With r2SCAN, we obtain for WO3 (P4/nmm, #129) a % change in a per 1% change in cell volume of 0.16 and a Δc/c (%) per 1% ΔV/V of 0.67.

Calculations on Pt3Cs2Se4 (Fmmm, #69) with r²SCAN+rVV10 yield a % change in a per 1% change in cell volume of 0.18, a percent change in lattice parameter b per 1% change in volume of 0.08 and a Δc/c (%) per 1% ΔV/V of 0.74.

Calculations on Cu2Te2O5Cl2 (P-4, #81) with r2SCAN yield a % change in a per 1% change in cell volume of 0.46 and a Δc/c (%) per 1% ΔV/V of 0.08.

Calculations on GaGeO3 (P-31m, #162) with r2SCAN yield a % change in a per 1% change in cell volume of 0.25 and a Δc/c (%) per 1% ΔV/V of 0.50.

With r2SCAN, we obtain for Zr2BaF10 (C2/c, #15) a % change in a per 1% change in cell volume of 0.42, a percent change in lattice parameter b per 1% change in volume of 0.40 and a Δc/c (%) per 1% ΔV/V of 0.15.

Calculations on Pt2Si3 (P63/mmc) with r2SCAN yield a % change in a per 1% change in cell volume of 0.36 and a Δc/c (%) per 1% ΔV/V of 0.27.

Calculations on AlSr3As3 (Cmce, #64) with r²SCAN+rVV10 yield a % change in a per 1% change in cell volume of 0.35, a percent change in lattice parameter b per 1% change in volume of 0.36 and a Δc/c (%) per 1% ΔV/V of 0.30.

Calculations on PtBaGe3 (I4mm, #107) with r2SCAN yield a % change in a per 1% change in cell volume of 0.33 and a Δc/c (%) per 1% ΔV/V of 0.33.

With r2SCAN, we obtain for Nb2TaO6 (P42/mnm, #136) a % change in a per 1% change in cell volume of 0.32 and a Δc/c (%) per 1% ΔV/V of 0.36.

Calculations on Zn2CaSb2 (P-3m1, #164) with r²SCAN+rVV10 yield a % change in a per 1% change in cell volume of 0.29 and a Δc/c (%) per 1% ΔV/V of 0.42.

With r2SCAN, we obtain for ZrSrF6 (Cmme, #67) a % change in a per 1% change in cell volume of 0.32, a percent change in lattice parameter b per 1% change in volume of 0.11 and a Δc/c (%) per 1% ΔV/V of 0.57.

With r2SCAN, we obtain for NiCo3 (P63/mmc, #194) a % change in a per 1% change in cell volume of 0.33 and a Δc/c (%) per 1% ΔV/V of 0.34.

With r2SCAN, we obtain for Ta4Ba5O15 (P-3m1, #164) a % change in a per 1% change in cell volume of 0.28 and a Δc/c (%) per 1% ΔV/V of 0.44.

With r²SCAN+rVV10, we obtain for BaAgSb (P63/mmc) a % change in a per 1% change in cell volume of 0.22 and a Δc/c (%) per 1% ΔV/V of 0.57.

With r2SCAN, we obtain for NbYBa2O6 (I4/m, #87) a % change in a per 1% change in cell volume of 0.36 and a Δc/c (%) per 1% ΔV/V of 0.28.

Calculations on GaNd3O6 (Cmc21, #36) with r2SCAN yield a % change in a per 1% change in cell volume of 0.36, a percent change in lattice parameter b per 1% change in volume of 0.38 and a Δc/c (%) per 1% ΔV/V of 0.25.

Calculations on In4ZnP4S (R3m, #160) with r²SCAN+rVV10 yield a % change in a per 1% change in cell volume of 0.34 and a Δc/c (%) per 1% ΔV/V of 0.33.

Calculations on SrCo2F6 (P-31m) with r²SCAN+U yield a % change in a per 1% change in cell volume of 0.22 and a Δc/c (%) per 1% ΔV/V of 0.56.

Calculations on Rb2PdI2Br4 (I4/mmm) with r²SCAN+rVV10 yield a % change in a per 1% change in cell volume of 0.36 and a Δc/c (%) per 1% ΔV/V of 0.28.

With r2SCAN, we obtain for fersmite (Nb2CaO6) a % change in a per 1% change in cell volume of 0.20, a percent change in lattice parameter b per 1% change in volume of 0.65 and a Δc/c (%) per 1% ΔV/V of 0.16.

Calculations on NiGa2O4 (Imma) with r²SCAN+U yield a % change in a per 1% change in cell volume of 0.36, a percent change in lattice parameter b per 1% change in volume of 0.33 and a Δc/c (%) per 1% ΔV/V of 0.31.

With r²SCAN+rVV10, we obtain for BiRbS2 (R-3m, #166) a % change in a per 1% change in cell volume of 0.33 and a Δc/c (%) per 1% ΔV/V of 0.33.

Calculations on NaDyS2 (R-3m) with r2SCAN yield a % change in a per 1% change in cell volume of 0.25 and a Δc/c (%) per 1% ΔV/V of 0.50.

Calculations on GeSi3 (P-4m2) with r2SCAN yield a % change in a per 1% change in cell volume of 0.34 and a Δc/c (%) per 1% ΔV/V of 0.33.

With r2SCAN, we obtain for Mn2GeS4 (Pnma) a % change in a per 1% change in cell volume of 0.39, a percent change in lattice parameter b per 1% change in volume of 0.39 and a Δc/c (%) per 1% ΔV/V of 0.22.

Calculations on β-MnB4O7 with r²SCAN+U yield a % change in a per 1% change in cell volume of 0.27, a percent change in lattice parameter b per 1% change in volume of 0.37 and a Δc/c (%) per 1% ΔV/V of 0.35.

Calculations on B13N2 (C2/m, #12) with r2SCAN yield a % change in a per 1% change in cell volume of 0.34, a percent change in lattice parameter b per 1% change in volume of 0.33 and a Δc/c (%) per 1% ΔV/V of 0.32.

With r2SCAN, we obtain for pseudowollastonite-type SrSiO3 a % change in a per 1% change in cell volume of 0.42, a percent change in lattice parameter b per 1% change in volume of 0.42 and a Δc/c (%) per 1% ΔV/V of 0.19.

With r2SCAN, we obtain for Fe3MnSi8 (P4/mmm, #123) a % change in a per 1% change in cell volume of 0.38 and a Δc/c (%) per 1% ΔV/V of 0.23.

Calculations on Sc6IrO12 (R-3) with r2SCAN yield a % change in a per 1% change in cell volume of 0.34 and a Δc/c (%) per 1% ΔV/V of 0.31.

With r2SCAN, we obtain for Zr2Sb (I4/mmm, #139) a % change in a per 1% change in cell volume of 0.37 and a Δc/c (%) per 1% ΔV/V of 0.27.

With r²SCAN+U, we obtain for Na3Ce2(CO3)4F (P63/mmc) a % change in a per 1% change in cell volume of 0.27 and a Δc/c (%) per 1% ΔV/V of 0.46.